Computed values

1. ZrMg15Si16O48 (No. 35): PBE0 crystallographic density Dx 4.22 g/cm3, energy relative to the most stable decomposition products 300 meV per atom
2. CdUO4 (R-3m): r2SCAN crystallographic density Dx 9.12 g/cm3, energy relative to the most stable decomposition products 17 meV per atom, cohesive energy 5.62 eV atom⁻¹
3. Bi4RhGe5O18 (Pm): r2SCAN crystallographic density Dx 6.35 g/cm3, cohesive energy 4.49 eV atom⁻¹
4. Sb4S3 (No. 166): r2SCAN+D4 crystallographic density Dx 5.19 g/cm3, energy relative to the most stable decomposition products 79 meV per atom, electronic density of states at the Fermi level N(EF) 0.08 per eV per atom
5. SrRhSb (P21/c): r2SCAN crystallographic density Dx 6.62 g/cm3, energy relative to the most stable decomposition products -9 meV per atom, cohesive energy 4.14 eV atom⁻¹, electronic density of states at the Fermi level N(EF) 0.26 per eV per atom
6. MnNb3Se6 (P6322): r2SCAN+rVV10 crystallographic density Dx 6.50 g/cm3, energy relative to the most stable decomposition products -13 meV per atom, cohesive energy 5.06 eV atom⁻¹, electronic density of states at the Fermi level N(EF) 0.36 per eV per atom
7. PbSc3N2 (P63/mmc): r2SCAN crystallographic density Dx 6.68 g/cm3, energy relative to the most stable decomposition products 0 meV per atom, cohesive energy 5.70 eV atom⁻¹, electronic density of states at the Fermi level N(EF) 0.22 per eV per atom
8. SnHfSc (No. 129): LDA crystallographic density Dx 8.66 g/cm3, energy relative to the most stable decomposition products 12 meV per atom, electronic density of states at the Fermi level N(EF) 0.72 per eV per atom
9. Bi5MgLa3 (No. 193): r2SCAN crystallographic density Dx 8.90 g/cm3, energy relative to the most stable decomposition products 65 meV per atom, cohesive energy 3.64 eV atom⁻¹, electronic density of states at the Fermi level N(EF) 0.59 per eV per atom
10. GaHf3C2 (No. 194): r2SCAN crystallographic density Dx 11.61 g/cm3, energy relative to the most stable decomposition products -8 meV per atom, cohesive energy 7.15 eV atom⁻¹, electronic density of states at the Fermi level N(EF) 0.20 per eV per atom
11. bismuth manganite (BiMnO3) (No. 15): r2SCAN+U crystallographic density Dx 8.30 g/cm3, energy relative to the most stable decomposition products 23 meV per atom; vs measured: BiMnO3 (perovskite): density = 8.43 g/cm³ (from unit-cell volume)
12. BGGS (BaGa2GeS6) (No. 1): r2SCAN+rVV10 crystallographic density Dx 3.90 g/cm3, energy relative to the most stable decomposition products -20 meV per atom, cohesive energy 4.21 eV atom⁻¹; vs measured: BaGa2GeS6 (trigonal, R3): density = 3.89 g/cm³ (X-ray density)
13. Bi3Sr (No. 221): r2SCAN crystallographic density Dx 9.21 g/cm3, energy relative to the most stable decomposition products 55 meV per atom, cohesive energy 2.63 eV atom⁻¹, electronic density of states at the Fermi level N(EF) 0.43 per eV per atom
14. VPt3C32S16F48 (No. 2): r2SCAN+D4 crystallographic density Dx 2.82 g/cm3, energy relative to the most stable decomposition products 210 meV per atom
15. Ni3CoGe4 (No. 6): PBEsol crystallographic density Dx 8.40 g/cm3, energy relative to the most stable decomposition products -3 meV per atom, electronic density of states at the Fermi level N(EF) 0.32 per eV per atom
16. Mn2Er2O7 (No. 227): r2SCAN crystallographic density Dx 7.77 g/cm3, energy relative to the most stable decomposition products -88 meV per atom